DFT results

Within vdW-DF2, PtNiCuAl3 (R3m) (remark: doubtful: it includes the strain energy of another functional's geometry) is found to have a formation energy of -0.36 eV atom⁻¹. Within r2SCAN+D3(BJ), ordered In0.5Ga0.5S (P3m1) (remark: doubtful: it includes the strain energy of another functional's geometry) is found to have a formation energy of -0.75 eV atom⁻¹. Ir2Se3 (Pbcn) was studied in MACE-MPA-0 (machine-learned potential), where its formation energy equals -0.17 eV atom⁻¹. ordered Al0.125In0.125Ga0.75N (P1) was studied in PBEsol+D3 (remark: doubtful: it includes the strain energy of another functional's geometry), where its formation energy equals -0.82 eV atom⁻¹.